Computed values

rhombohedral DyOBr (R-3m, #166) / vdW-DF3-opt2 / atomic volume 20.6 A^3/atom
monoclinic silver mercury gallium sulfide AgHgGaS3 (Cm, #8) / r2SCAN / net magnetization 0.00 μB/atom
monoclinic magnesium niobium oxide Mg3Nb2O8 (C2/m, #12) / r2SCAN / rigidity modulus 57 GPa / Young modulus 147 GPa
tetragonal lanthanum tantalum nitride La3Ta2N6 (I4/mmm, #139) / r2SCAN / calculated bandgap 0.00 eV
orthorhombic ordered Mg0.4Cd0.2Zn0.4Se (Imm2, #44) / r2SCAN / net magnetization 0.00 μB/atom
rhombohedral silver iridium fluoride AgIrF6 (R-3, #148) / r2SCAN / atomic volume 14.5 A^3/atom
orthorhombic LiGe2N3 (Cmc21, #36) / r2SCAN / volumetric mass density 4.86 g/cm^3 / E_compound − E_competing phases -120 meV atom⁻¹ / cohesive energy of the solid 4.40 eV atom⁻¹
tetragonal nickel gallium aluminum oxide NiGaAlO4 (P4122, #91), neutral O monovacancy, O-rich / r2SCAN / E_f 4.95 eV
cubic Sc-Pd compound Sc2Pd (111) (Fd-3m, #227) / PET-MAD, on structures that it relaxed and DFT didn't (remark: on the Sc side of (111), with the saddle 3.27 eV below the gas) / activation energy for dissociative chemisorption of CO(g) (ML potential energies and geometries) 0.00 eV
trigonal Mg2O3H2 (P-3m1, #164) / r2SCAN+rVV10 / atomic volume 8.4 A^3/atom
CuAl2-type Sn2Fe / r2SCAN / net magnetization 0.00 μB/atom
Nd3Cu4Sn4 (Immm) / r2SCAN / atomic volume 21.8 A^3/atom